Calculated properties

Within PBE0-D3(BJ)//ωB97X-D3(BJ), the gas-phase EI fragmentation SnCl3(OCH2CF3) + e⁻ → [OCH2CF3]⁺ (rearrangement ion) + SnCl3 + 2e⁻ (remark: not checked against measurements) is found to have a thermochemical threshold energy at 0 K of 10.87 eV.

the electron-induced cleavage of a free InCl3(NH3) molecule into neutral InCl3, the NH3⁺ fragment ion and 2 outgoing electrons was studied in ωB97M-V//ωB97X-D3(BJ) (remark: not checked against measurements), where its thermochemical threshold energy at 0 K equals 11.35 eV.

Within PBE0-D3(BJ)//ωB97X-D3(BJ), the gas-phase DEA channel SiH3(NCO) + e⁻ → SiH3 + NCO⁻ (remark: not checked against measurements) is found to have a thermochemical threshold energy at 0 K of 1.44 eV.

Within PBE0-D3(BJ)//ωB97X-D3(BJ), the gas-phase EI fragmentation pathway SiO(OH)2 + e⁻ → [SiO(OH)]⁺ + OH + 2e⁻ (remark: not checked against measurements) is found to have a thermochemical threshold energy at 0 K of 14.48 eV.

the gas-phase dissociative electron attachment e⁻ + ScCl3(AsH3) → ScCl2(AsH3)⁻ + Cl was studied in B2GP-PLYP-D3(BJ)//ωB97X-D3(BJ) (remark: not checked against measurements; a ground state's spin is unsure), where its thermochemical threshold energy at 0 K equals 4.62 eV.

Within CCSD(T)//ωB97X-D3(BJ), the gas-phase ion-pair formation e⁻ + SiEtF2 → SiF2⁻ + C2H5⁺ + e⁻ (remark: not checked against measurements) is found to have a thermochemical threshold energy at 0 K of 9.43 eV.

Within r²SCAN-D4//ωB97X-D3(BJ), the gas-phase dissociative electron attachment e⁻ + ZnH(iPr) → Zn(iPr) + H⁻ (remark: not checked against measurements) is found to have a thermochemical threshold energy at 0 K of 2.46 eV.

Within B2GP-PLYP-D3(BJ)//ωB97X-D3(BJ), the gas-phase ion-pair formation e⁻ + EtPO3H2 → CH2P(O)(OH)2⁻ + CH3⁺ + e⁻ (parent molecule: ethylphosphonic acid) (remark: not checked against measurements) is found to have a thermochemical threshold energy at 0 K of 11.75 eV.

the gas-phase ion-pair formation e⁻ + Rh(NH2)3 → Rh(NH2)2⁺ + NH2⁻ + e⁻ was studied in CCSD(T)//ωB97X-D3(BJ) (remark: not checked against measurements; a ground state's spin is unsure), where its thermochemical threshold energy at 0 K equals 10.03 eV.

Within ωB97M-V//ωB97X-D3(BJ), the gas-phase dissociative ionization e⁻ + RuEt(CO)2 → Ru(CO)2 + C2H5⁺ + 2 e⁻ (remark: not checked against measurements) is found to have a thermochemical threshold energy at 0 K of 10.62 eV.

the gas-phase dissociative ionization e⁻ + Ru(CO)4(PF3) → Ru(CO)4 + PF3⁺ + 2 e⁻ was studied in PBE0-D3(BJ)//ωB97X-D3(BJ) (remark: not checked against measurements), where its thermochemical threshold energy at 0 K equals 12.69 eV.

the gas-phase electron-impact dissociative ionization GaCl(NH2) + e⁻ → Cl⁺ + Ga(NH2) + 2e⁻ was studied in PBE0-D3(BJ)//ωB97X-D3(BJ) (remark: not checked against measurements), where its thermochemical threshold energy at 0 K equals 15.49 eV.

Within B2GP-PLYP-D3(BJ)//ωB97X-D3(BJ), the gas-phase ion-pair formation e⁻ + SiI(OMe)3 → Si(OMe)3⁺ + I⁻ + e⁻ (remark: not checked against measurements) is found to have a thermochemical threshold energy at 0 K of 6.66 eV.

ion-pair production in the gas phase (e + HfI4 → HfI3⁺ + I⁻ + e) was studied in CCSD(T)//ωB97X-D3(BJ) (remark: not checked against measurements), where its thermochemical threshold energy at 0 K equals 7.99 eV.

Within r²SCAN-D4//ωB97X-D3(BJ), the gas-phase DEA reaction HfHCl2 + e⁻ → HfHCl⁻ + Cl (remark: not checked against measurements) is found to have a thermochemical threshold energy at 0 K of 4.64 eV.

the electron-induced cleavage of a free CF3CHFCHF2 molecule into neutral CF3CHF, the CHF2⁺ fragment ion and 2 outgoing electrons (parent molecule: 1,1,1,2,3,3-hexafluoropropane) was studied in PBE0-D3(BJ)//ωB97X-D3(BJ), where its thermochemical threshold energy at 0 K equals 12.46 eV.

the gas-phase dissociative ionization e⁻ + MoBr2(CO)4 → MoBr2(CO)3 + CO⁺ + 2 e⁻ was studied in ωB97M-V//ωB97X-D3(BJ) (remark: not checked against measurements; a ground state's spin is unsure), where its thermochemical threshold energy at 0 K equals 15.38 eV.

the gas-phase DEA channel FeCl(CO)2 + e⁻ → FeCl(CO)⁻ + CO was studied in PBE0-D3(BJ)//ωB97X-D3(BJ) (remark: not checked against measurements; a ground state's spin is unsure), where its thermochemical threshold energy at 0 K equals -0.51 eV.

Within PBE0-D3(BJ)//ωB97X-D3(BJ), the gas-phase dissociative electron attachment e⁻ + InMe2(SiMe3) → InMe(SiMe3)⁻ + CH3 (remark: not checked against measurements) is found to have a thermochemical threshold energy at 0 K of 1.34 eV.

the gas-phase ion-pair formation e⁻ + Si(vinyl)F → Si(vinyl)⁺ + F⁻ + e⁻ was studied in PBE0-D3(BJ)//ωB97X-D3(BJ) (remark: not checked against measurements), where its thermochemical threshold energy at 0 K equals 9.69 eV.

Within ωB97M-V//ωB97X-D3(BJ), the gas-phase DEA reaction Nb(O)H + e⁻ → NbO⁻ + H (remark: not checked against measurements) is found to have a thermochemical threshold energy at 0 K of 1.62 eV.

dissociative attachment of an electron to an isolated Ni(O2CH) molecule yielding O2CH⁻ and atomic Ni was studied in B2GP-PLYP-D3(BJ)//ωB97X-D3(BJ) (remark: not checked against measurements), where its thermochemical threshold energy at 0 K equals 0.61 eV.

Within CCSD(T)//ωB97X-D3(BJ), the gas-phase ion-pair formation e⁻ + CF3OH → CF2OH⁺ + F⁻ + e⁻ (parent molecule: trifluoromethanol) (remark: not checked against measurements) is found to have a thermochemical threshold energy at 0 K of 9.93 eV.

the gas-phase dissociative ionization e⁻ + HfF2(NMe2) → HfF2⁺ + NMe2 + 2 e⁻ was studied in r²SCAN-D4//ωB97X-D3(BJ) (remark: not checked against measurements), where its thermochemical threshold energy at 0 K equals 11.52 eV.